formula, system, theory, remark, mean metal–NH distance for NH bonded to 3 metal atoms at the positive polar face [Å], mean Bader charge of μ_3-NH on the face at the positive end of the polarization [e]
substrate-free film of 6 cation layers cut parallel to (0001) from a wurtzite-type GaN crystal (P63mc), "4 H⁺ on the negative surface balanced by as many OH⁻ on the positive surface, adsorbed in a 35 Å² (2×2) cell", r2SCAN+rVV10, not checked against measurements; the relaxation didn't fully converge, 2.01, -1.03